First-principles data

Q: What does DFT (LDA) give for the (001) surface of rock-salt NaF [Fm-3m] (6.9 Å film) (remark: doubtful: it includes the strain energy of another functional's geometry)?
A: The specific surface energy is 0.4 J/m^2.

Q: What does SevenNet-l3i5 (machine-learned potential) give for a (11-20) slab of trigonal AlGaAg<sub>2</sub>O<sub>4</sub> [P-3m1, #164] (slab thickness = 4.5 Å)?
A: The specific surface energy is 1.0 J/m^2.

Q: What does AM05 give for a (11-20) slab of trigonal NbVCN [P3m1, #156] (slab thickness = 8.7 Å) (remark: doubtful: it includes the strain energy of another functional's geometry)?
A: The specific surface energy is 2.9 J/m^2.

Task: estimate the SevenNet-l3i5 (machine-learned potential) result for the (100) surface of Ti2GeSi3 [C2] (8.5 Å film).
Answer: specific surface energy 1.6 J/m^2